When GaTe [P63/mmc] is calculated with r²SCAN, the ρ is 5.13 g/cc and the crystal binding energy relative to isolated atoms is 2.99 eV/atom. As measured, GaTe (monoclinic, C2/m) has a density of 5.44 g/cm³.
When NaSr$_2$InAs$_2$Te [C2/m, #12] is calculated with r2SCAN+rVV10, the ρ is 4.74 g/cc, the energy relative to the most stable decomposition products is 14 meV atom⁻¹ and the crystal binding energy relative to isolated atoms is 3.52 eV/atom.
When NaSr$_3$Ge$_2$Ta$_2$O$_{12}$ [Pn$\bar{3}$m, #224] is calculated with r²SCAN, the ρ is 6.94 g/cc, the crystal binding energy relative to isolated atoms is 5.91 eV/atom and the electronic DOS g(E$_F$) is 0.282 per eV per atom.
When CdZnPBr [I2$_1$2$_1$2$_1$, #24] is calculated with r²SCAN, the ρ is 4.53 g/cc, the energy relative to the most stable decomposition products is 32 meV atom⁻¹ and the crystal binding energy relative to isolated atoms is 2.34 eV/atom.
We ran r²SCAN on ferroelectric barium aluminum oxide and found that its ρ is 4.07 g/cc, its energy relative to the most stable decomposition products is -23 meV atom⁻¹ and its crystal binding energy relative to isolated atoms is 6.27 eV/atom.
We ran r2SCAN+D4 on Hf$_3$C$_2$Bi$_2$ [R$\bar{3}$m, #166] and found that its ρ is 11.96 g/cc, its energy relative to the most stable decomposition products is -31 meV atom⁻¹ and its electronic DOS g(E$_F$) is 0.23 per eV per atom.
We ran r2SCAN+D4 on As$_2$Se$_3$ (diarsenic triselenide) [P$\bar{1}$, #2] and found that its ρ is 4.56 g/cc and its energy relative to the most stable decomposition products is 18 meV atom⁻¹. As measured, As2Se3 (monoclinic, P21/c) has a density of 4.85 g/cm³ (single crystal, 293 K).
When ScTaC2 [I41/amd] is calculated with r²SCAN, the ρ is 8.94 g/cc, the energy relative to the most stable decomposition products is 19 meV atom⁻¹, the crystal binding energy relative to isolated atoms is 7.61 eV/atom and the electronic DOS g(E$_F$) is 0.12 per eV per atom.